Simulation summary

ZnN4H8Cl2 [C2/m] by r2SCAN+rVV10 => energy separation ΔE to the next valence band 0.30 eV
Cs8H3Br4Cl [R-3m] by r2SCAN+rVV10 => energy separation ΔE to the next valence band 0.00 eV
CsKPtP2 [Cmcm] by r2SCAN+rVV10 => energy separation ΔE to the next valence band 0.63 eV
Sr3AlN3 [P21/c] by r2SCAN => energy separation ΔE to the next valence band 0.00 eV
Ba3Ta2Se8 [P2] by r2SCAN+rVV10 => energy separation ΔE to the next valence band 0.08 eV
NaInP2S6 [Fdd2] by r2SCAN+rVV10 => energy separation ΔE to the next valence band 0.00 eV
NaBaIF2 [P4mm] by r2SCAN+rVV10 => energy separation ΔE to the next valence band 0.00 eV
CsCl5 [C2/m] by r2SCAN+rVV10 => energy separation ΔE to the next valence band 0.01 eV
TlAgGa2Cl8 [R-3] by r2SCAN+rVV10 => energy separation ΔE to the next valence band 0.00 eV
SmPtF7 [P21/c] by r2SCAN => energy separation ΔE to the next valence band 0.00 eV
Th3P2N2 [R-3m] by r2SCAN => energy separation ΔE to the next valence band 0.10 eV
Ba2OI2 [Ibam] by r2SCAN+rVV10 => energy separation ΔE to the next valence band 0.06 eV
LaTiSbO6 [P312] by r2SCAN => energy separation ΔE to the next valence band 0.00 eV
KLaP2Se6 [P21/c] by r2SCAN+rVV10 => energy separation ΔE to the next valence band 0.00 eV
K2Cd3Ge2S8 [C2] by r2SCAN+rVV10 => energy separation ΔE to the next valence band 0.16 eV
Ag2SbPS4 [Cm] by r2SCAN => energy separation ΔE to the next valence band 0.13 eV